Calculated properties

| Formula | Space group | System | Method | Result |
|---|---|---|---|---|
| BaRhIn2 | Cmcm | (001) surface, 4.0 Å film | DFT (r2SCAN) | mean distance to the closest neighbouring atom 2.784 angstrom; vertical distance between the film's topmost and bottommost nuclei 2.957 angstrom; separation of the closest pair of atoms 2.734 angstrom |
| SrTl | - | (110) film, about 8 Å thick, with Ba for the outermost Sr | DFT (PBEsol) | mean distance to the closest neighbouring atom 3.459 angstrom; thickness t measured between outermost atomic centres 6.046 angstrom; nearest-neighbor distance between a substituted site and the rest of the film 3.491 angstrom |
| Ge2MgSc2 (101) surface | P4/mbm | slab thickness = 12.0 Å | DFT (r2SCAN) | mean distance to the closest neighbouring atom 2.644 angstrom; vertical distance between the film's topmost and bottommost nuclei 11.09 angstrom; separation of the closest pair of atoms 2.464 angstrom |
| GaRu3Ti2 (10-10) surface | P-3m1 | slab thickness = 11.1 Å | DFT (r2SCAN) | mean distance to the closest neighbouring atom 2.554 angstrom; vertical distance between the film's topmost and bottommost nuclei 9.800 angstrom; separation of the closest pair of atoms 2.503 angstrom |